First-principles data

Crystal  System  Method  Remark  Result
SiO2(101) (α-cristobalite, 4.9 single silanols/nm²)  band of the twist of CH2 bonded to C and Ru (mixed with the rock of CH2 bonded to C and Ru; 2 modes per cell) at the reacting site after the step O-H* + Ru(EtCp)(dmpd) → O-Ru(dmpd)* + EtCpH (dmpd = 2,4-dimethylpentadienyl), cell area 1.6 nm²  DFT-PBEsol  not checked against measurements; the product may have lower forms; rough, from few k-points  infrared intensity (per cell, summed over both in-plane directions) 7.7 km/mol
β-Si3N4(0001) with 6.0 NH2 and 6.0 NH per nm²  band of the twist of CH2 bonded to two C (the higher in wavenumber of 2 such; one mode per cell) at the reacting site after the step Ru(chd)(CO)3 → Ru(chd)(CO)2* + CO (chd = 1,3-cyclohexadiene), 1.5 nm² cell  DFT-PBEsol  not checked against measurements; the product may have lower forms  infrared intensity (per cell, field normal to the surface) 0.0 km/mol